{"compound": "hydroxylated α-cristobalite SiO2(101) (4.9 OH/nm², single silanols)", "system": "etch step (*O)SiF(CH3)2 + HF(g) + H2O(g) → *OH + H2O(g) + SiF2(CH3)2(g) (HF breaking the last Si-O back bond, with H2O as the proton's relay), 1.63 nm² cell", "method": "HSE06-D3(BJ)//r2SCAN+rVV10", "calculated electronic band gap of the thin slab prior to the step, with surface states included [eV]": 7.29, "vacuum-aligned HOMO level of the starting slab [eV]": -8.41, "slab conduction band minimum (CBM) including surface states, relative to vacuum, before reaction [eV]": -1.11, "calculated thin-slab band gap including surface states after the reaction step and removal of any gaseous product [eV]": 7.76, "highest occupied eigenvalue of the reacted slab, referenced to the vacuum level, with no gas-phase products present [eV]": -9.21, "lowest unoccupied energy level of the slab relative to vacuum after the reaction step and removal of any gaseous product [eV]": -1.45}
{"compound": "β-Si3N4(0001) with surface group densities of 6.0 nm⁻² for OH and 6.0 nm⁻² for NH", "system": "etch step (*N)2Si(OH)2 + H2O(g) + H2O(g) → (*N)Si(OH)3 + *NH + H2O(g) (H2O breaking the Si-N back bond, with a second H2O as the proton's relay; once the site has reacted with 1 H2O; the site also has a dative bond to *NH2), 1.50 nm² cell", "method": "HSE06-D3(BJ)//r2SCAN+rVV10", "remark": "one edge is a state of the slab's back; the surface is metastable, as it has a lower form", "calculated electronic band gap of the thin slab prior to the step, with surface states included [eV]": 5.02, "vacuum-aligned HOMO level of the starting slab [eV]": -7.06, "slab conduction band minimum (CBM) including surface states, relative to vacuum, before reaction [eV]": -2.04}